First-principles data

At the DFT-r2SCAN level, Ba5Re3O15F in P63cm shows a nearest neighbours (Re–O) of 1.74 Å, a nearest neighbours (Ba–O) of 2.71 Å and a nearest neighbours (Ba–F) of 2.77 Å.

According to r2SCAN+rVV10, Sn3Bi3Sb in P-1 has a nearest neighbours (Sn–Sn) of 3.01 Å, a nearest neighbours (Sn–Sb) of 3.03 Å and a nearest neighbours (Sn–Bi) of 3.10 Å.

At the r2SCAN+rVV10 level, LaAc2ThBi4 in P2/m shows a nearest neighbours (Th–Bi) of 3.26 Å, a nearest neighbours (La–Bi) of 3.30 Å and a nearest neighbours (Ac–Bi) of 3.39 Å.

According to r2SCAN+rVV10, BaPdCl5 in Immm has a nearest neighbours (Pd–Cl) of 2.32 Å and a nearest neighbours (Ba–Cl) of 3.30 Å.

According to DFT-r2SCAN, Sr2NiAuN in P4/mmm has a nearest neighbours (Ni–N) of 1.79 Å, a nearest neighbours (Sr–N) of 2.69 Å and a nearest neighbours (Sr–Au) of 3.23 Å.

According to DFT-r2SCAN, CoRhGaAl in F-43m has a nearest neighbours (Co–Al) of 2.54 Å, a nearest neighbours (Co–Ga) of 2.54 Å and a nearest neighbours (Rh–Ga) of 2.54 Å.

At the DFT-r2SCAN level, TcAl6 in Cmcm shows a nearest neighbours (Tc–Al) of 2.50 Å.

At the r2SCAN+rVV10 level, C10H13BrO2 in P21 shows a nearest neighbours (C–H) of 1.09 Å, a nearest neighbours (C–O) of 1.23 Å, a nearest neighbours (C–C) of 1.35 Å and a nearest neighbours (C–Br) of 1.97 Å.

At the r2SCAN+U level, Rb3La3NpO8 in R-3m shows a nearest neighbours (Np–O) of 2.27 Å, a nearest neighbours (La–O) of 2.43 Å and a nearest neighbours (Rb–O) of 3.00 Å.

According to DFT-r2SCAN, SrPd2Ga3 in P6/mmm has a nearest neighbours (Pd–Ga) of 2.65 Å and a nearest neighbours (Sr–Pd) of 3.19 Å.

According to DFT-r2SCAN, Fe3Pd3Pt2 in Pmmm has a nearest neighbours (Fe–Pt) of 2.65 Å and a nearest neighbours (Fe–Pd) of 2.66 Å.

According to DFT-r2SCAN, Ac2ZnPtO6 in P21/c has a nearest neighbours (Pt–O) of 2.03 Å, a nearest neighbours (Zn–O) of 2.07 Å and a nearest neighbours (Ac–O) of 2.52 Å.

According to r2SCAN+rVV10, K2NaBAs2 in C2/m has a nearest neighbours (B–As) of 1.87 Å, a nearest neighbours (Na–As) of 2.93 Å and a nearest neighbours (K–B) of 3.17 Å.

At the r2SCAN+U level, Rb2NaUI6 in P2_1/c shows a nearest neighbours (U–I) of 3.14 Å, a nearest neighbours (Na–I) of 3.18 Å and a nearest neighbours (Rb–I) of 3.68 Å.

At the DFT-r2SCAN level, CrB-type ThRu shows a nearest neighbours (Th–Ru) of 2.80 Å.

According to r2SCAN+rVV10, Ba4IrAuI2 in P2/m has a nearest neighbours (Ba–Ir) of 3.03 Å, a nearest neighbours (Ba–Au) of 3.23 Å and a nearest neighbours (Ba–I) of 3.59 Å.

At the r2SCAN+rVV10 level, C9H7I2Mo in P-1 shows a nearest neighbours (C–H) of 1.08 Å, a nearest neighbours (C–C) of 1.37 Å, a nearest neighbours (Mo–C) of 2.18 Å and a nearest neighbours (Mo–I) of 2.82 Å.

At the r2SCAN+rVV10 level, C12H9Cl5FeN3P3 in P2_1/m shows a nearest neighbours (C–H) of 1.08 Å, a nearest neighbours (C–C) of 1.22 Å, a nearest neighbours (P–N) of 1.58 Å, a nearest neighbours (P–Cl) of 2.00 Å and a nearest neighbours (Fe–C) of 2.01 Å.

According to r2SCAN+rVV10, Tl4AlF7 in C2/m has a nearest neighbours (Al–F) of 1.78 Å and a nearest neighbours (Tl–F) of 2.43 Å.

At the DFT-r2SCAN level, FrPd2F5 in Imma shows a nearest neighbours (Pd–F) of 1.97 Å and a nearest neighbours (Fr–F) of 3.08 Å.

At the DFT-r2SCAN level, MgRhSn in P4/nmm shows a nearest neighbours (Rh–Sn) of 2.70 Å and a nearest neighbours (Mg–Rh) of 2.77 Å.

According to r2SCAN+rVV10, KTl2PaS4 in P2/m has a nearest neighbours (Pa–S) of 2.55 Å, a nearest neighbours (K–S) of 3.07 Å and a nearest neighbours (Tl–S) of 3.09 Å.

At the DFT-r2SCAN level, Ti2Mn2Ir2GaGe in P-4m2 shows a nearest neighbours (Ir–Ge) of 2.66 Å, a nearest neighbours (Ti–Ir) of 2.66 Å, a nearest neighbours (Ti–Mn) of 2.66 Å and a nearest neighbours (Mn–Ga) of 2.67 Å.

At the DFT-r2SCAN level, ScNbPd14 in P4/mmm shows a nearest neighbours (Nb–Pd) of 2.74 Å, a nearest neighbours (Pd–Pd) of 2.76 Å and a nearest neighbours (Sc–Pd) of 2.77 Å.

At the DFT-r2SCAN level, HfSiAs in P4/nmm shows a nearest neighbours (Si–Si) of 2.54 Å and a nearest neighbours (Hf–As) of 2.72 Å.

According to r2SCAN+rVV10, CsKCa2As2 in P4mm has a nearest neighbours (Ca–As) of 2.94 Å, a nearest neighbours (K–As) of 3.51 Å and a nearest neighbours (Cs–As) of 3.52 Å.

At the DFT-r2SCAN level, ErAgPb in P-62m shows a nearest neighbours (Ag–Pb) of 2.86 Å and a nearest neighbours (Er–Pb) of 3.16 Å.

At the r2SCAN+rVV10 level, AuInS2 in Pnma shows a nearest neighbours (Au–S) of 2.29 Å and a nearest neighbours (In–S) of 2.52 Å.

According to DFT-r2SCAN, YPd7As2 in I4/mmm has a nearest neighbours (Pd–As) of 2.49 Å and a nearest neighbours (Y–Pd) of 2.90 Å.

At the DFT-r2SCAN level, ordered Hf0.25Zr0.75Nb2 in R3m shows a nearest neighbours (Nb–Nb) of 2.76 Å, a nearest neighbours (Hf–Nb) of 3.23 Å and a nearest neighbours (Zr–Nb) of 3.23 Å.

According to DFT-r2SCAN, MgPdZnGa2 in P21/m has a nearest neighbours (Pd–Ga) of 2.52 Å, a nearest neighbours (Zn–Ga) of 2.54 Å and a nearest neighbours (Mg–Pd) of 2.67 Å.

At the DFT-r2SCAN level, ordered SrMg0.25Zn0.75 in Pmm2 shows a nearest neighbours (Zn–Zn) of 2.65 Å, a nearest neighbours (Mg–Zn) of 2.79 Å, a nearest neighbours (Sr–Zn) of 3.24 Å and a nearest neighbours (Sr–Mg) of 3.48 Å.